DFT results

Calculations on the band of the antisymmetric Ga-C stretch of CH3 bonded to Ga (2 modes per cell) at the reacting site after the step Hf-O-H* + GaMe3 → Hf-O-GaMe2* + CH4 (earlier: HfCl4 binds at O-H and loses Cl as HCl, then H2O replaces the grafted group's Cl with OH, releasing HCl (three times)) on SiO2(101) (α-cristobalite, 4.9 single silanols/nm²) (lateral cell size 1.6 nm²) with PBEsol (remark: such values missed their lab check in r2SCAN+rVV10; the product may have lower forms; less sure, as it couples to atoms that were held) yield an intensity-weighted mean harmonic frequency of 602 cm⁻¹.